Computed values

At the HSE12+SOC level, a (110) surface slab of ZrRhCuIn (~9 Å thick, outermost Cu replaced by Au) shows a workfunction of 4.17 eV.
According to DFT-HSE06, a (10-10)-oriented surface of trigonal KScSe2 in P-3m1, trigonal (13.6 Å thick) has a surface energy σ of 0.40 J/m².
At the DFT (LDA) level, neutral Al_i in trigonal HfPdNiAl in P-3m1, trigonal (periodic cell with 32 atoms) shows an average DOS within approximately ±0.4 eV of the Fermi level of 0.529 states/eV per atom.
At the TASK level, an isolated sheet of orthorhombic SnTeS4 in Pmn2_1, orthorhombic (N = 3 layers) shows a valence band maximum below the vacuum level of 6.09 eV.
At the r²SCAN+D3(BJ) level, As substituting for C in CsAgC2 in P42/mmc (1 in 16) shows a substitution energy of 1.57 eV.
According to rMGGAC, neutral V_Br (site 1 of 2) in rhombohedral NaSr2InBr6 in R3, rhombohedral (periodic cell with 30 atoms) has a total magnetization of the cell of 1 Bohr magnetons and a maximum site-projected spin moment of 0.199 Bohr magnetons.
At the DFT-r2SCAN level, neutral V_Co (11-fold site) in hexagonal MnCo6P4 in P-6m2, hexagonal (periodic cell with 33 atoms) shows an average DOS within approximately ±0.4 eV of the Fermi level of 0.456 states/eV per atom, a spin polarisation in the vicinity of the Fermi level of -20.98 %, a total magnetization of the cell of 14.6 Bohr magnetons and a maximum site-projected spin moment of 3.956 Bohr magnetons.
At the DFT-PBEsol level, orthorhombic ordered MgPd5Al1.5Ga0.5 in Amm2, orthorhombic shows an atomic volume of 14.5 A^3/atom.